Computed values

MnAsTe2 (P-3m1), 3 + 3 superlattice by r²SCAN => DOS near E_F (about ±0.4 eV) 0.417 states/eV per atom, spin polarisation in the vicinity of the Fermi level -1.75 %, maximum atom-resolved spin moment 4.308 Bohr magnetons
Rh₂PtAl₄ (R-3m, rhombohedral) by HSE => formation energy -1.1 eV atom⁻¹